First-principles data

W at the Σ9 (114)[1-10] symmetric tilt grain boundary in fcc Ir, substituting on the most open Ir site, one solute atom per 1.25 nm² by DFT-r2SCAN (remark: this method missed its lab check) => segregation energy from a substitutional site in bulk Ir (negative if bound) -0.07 eV
Ge at the coincidence interface of Ir(111) with Ti-terminated TiN(111), one solute atom per 1.02 nm², matched at 16:13 surface cells, rotated by 13.9°, TiN strained by 0.8% and 0.8% by DFT-r2SCAN (remark: not checked against measurements; an idealized interface, with no sites tried inside the TiN) => segregation energy from a substitutional site in bulk Ir (negative if bound) (most stable site) -0.24 eV